First-principles data

Task: estimate the a photovoltaic cell's simulation (drift-diffusion from r²SCAN and HSE06, with an input set by hand) result for Li2AgAsS4 [I-4, tetragonal] (light: 520, lifetime: 1, gap: HSE06, bands: semilocal, shift: -0.34) (remark: with an input set by hand).
Answer: PCE under a 520 nm laser 30.1 %, Voc under 520 nm laser irradiation 1.70 V, short-circuit responsivity under a 520 nm laser 264 mA/W and fill factor (FF) under a 520 nm laser 67 %

Q: What does a photovoltaic cell's simulation (drift-diffusion from r²SCAN and HSE06, with an input set by hand) give for YCuOSe [P4/nmm, tetragonal] (light: 520, lifetime: 1, gap: HSE06, bands: semilocal, shift: -0.12) (remark: with an input set by hand)?
A: The PCE under a 520 nm laser is 52.4 %, the Voc under 520 nm laser irradiation is 1.77 V, the short-circuit responsivity under a 520 nm laser is 382 mA/W and the fill factor (FF) under a 520 nm laser is 77 %.

Task: estimate the a photovoltaic cell's simulation (drift-diffusion, with HSE06's gap and AMSET on r²SCAN's bands) result for Sr4PbTe4Se [R3m, rhombohedral] (light: 520, lifetime: 1, gap: HSE06, bands: semilocal).
Answer: PCE under a 520 nm laser 46.4 %, Voc under 520 nm laser irradiation 1.34 V, short-circuit responsivity under a 520 nm laser 404 mA/W and fill factor (FF) under a 520 nm laser 86 %

Q: What does a photovoltaic cell's simulation (drift-diffusion, with HSE06's gap and AMSET on r²SCAN's bands) give for As4Te4ICl3 [R3m, rhombohedral] (light: 520, lifetime: 1, gap: HSE06, bands: semilocal)?
A: The PCE under a 520 nm laser is 36.3 %, the Voc under 520 nm laser irradiation is 1.04 V, the short-circuit responsivity under a 520 nm laser is 418 mA/W and the fill factor (FF) under a 520 nm laser is 83 %.

Task: estimate the a photovoltaic cell's simulation (drift-diffusion, with HSE06's gap and AMSET on r²SCAN's bands) result for MgCd2Ge3P6 [I-42d, tetragonal] (light: 520, lifetime: 1, gap: HSE06, bands: semilocal).
Answer: PCE under a 520 nm laser 55.9 %, Voc under 520 nm laser irradiation 1.55 V, short-circuit responsivity under a 520 nm laser 415 mA/W and fill factor (FF) under a 520 nm laser 87 %

Q: What does a photovoltaic cell's simulation (drift-diffusion, with HSE06's gap and AMSET on r²SCAN's bands) give for MgSb2S4 [Pnma, orthorhombic] (light: 520, lifetime: 1, gap: HSE06, bands: semilocal)?
A: The PCE under a 520 nm laser is 49.9 %, the Voc under 520 nm laser irradiation is 1.43 V, the short-circuit responsivity under a 520 nm laser is 405 mA/W and the fill factor (FF) under a 520 nm laser is 86 %.

Q: What does a photovoltaic cell's simulation (drift-diffusion, with HSE06's gap and AMSET on r²SCAN's bands) give for KNa2AcBi2Se6 [C2/m] (light: 520, lifetime: 1, gap: HSE06, bands: semilocal)?
A: The PCE under a 520 nm laser is 48.4 %, the Voc under 520 nm laser irradiation is 1.49 V, the short-circuit responsivity under a 520 nm laser is 395 mA/W and the fill factor (FF) under a 520 nm laser is 82 %.

Q: What does a photovoltaic cell's simulation (drift-diffusion, with HSE06's gap and AMSET on r²SCAN's bands) give for LiCu5Al6Te12 [C2, monoclinic] (light: 520, lifetime: 1, gap: HSE06, bands: semilocal)?
A: The PCE under a 520 nm laser is 59.7 %, the Voc under 520 nm laser irradiation is 1.72 V, the short-circuit responsivity under a 520 nm laser is 400 mA/W and the fill factor (FF) under a 520 nm laser is 87 %.

Task: estimate the a photovoltaic cell's simulation (drift-diffusion, with HSE06's gap and AMSET on r²SCAN's bands) result for InGa3N4 [P63mc].
Answer: PCE under a 520 nm laser 61.2 %, fill factor (FF) under a 520 nm laser 86 %, short-circuit responsivity under a 520 nm laser 386 mA/W and Voc under 520 nm laser irradiation 1.84 V

Task: estimate the a photovoltaic cell's simulation (drift-diffusion, with HSE06's gap and AMSET on r²SCAN's bands) result for Cu2MgSiSe4 [I-4] (light: 520, lifetime: 1, gap: HSE06, bands: semilocal).
Answer: PCE under a 520 nm laser 56.3 %, Voc under 520 nm laser irradiation 1.63 V, short-circuit responsivity under a 520 nm laser 414 mA/W and fill factor (FF) under a 520 nm laser 83 %

Task: estimate the a photovoltaic cell's simulation (drift-diffusion, with HSE06's gap and AMSET on r²SCAN's bands) result for LiInTe2 [Pna2_1, orthorhombic] (light: 520, lifetime: 1, gap: HSE06, bands: semilocal).
Answer: PCE under a 520 nm laser 56.6 %, Voc under 520 nm laser irradiation 1.62 V, short-circuit responsivity under a 520 nm laser 408 mA/W and fill factor (FF) under a 520 nm laser 85 %

Task: estimate the a photovoltaic cell's simulation (drift-diffusion, with HSE06's gap and AMSET on r²SCAN's bands) result for CdGeN2 [I-42d, tetragonal] (light: 520, lifetime: 1, gap: HSE06, bands: semilocal).
Answer: PCE under a 520 nm laser 54.6 %, Voc under 520 nm laser irradiation 1.58 V, short-circuit responsivity under a 520 nm laser 412 mA/W and fill factor (FF) under a 520 nm laser 84 %